First-principles data

According to DFT-r2SCAN, HfNbMo₂C₂ (hafnium niobium molybdenum carbide) [P3m1] has an electronic density of states near the Fermi level (within about 0.2 eV) of 0.416 states/eV per atom.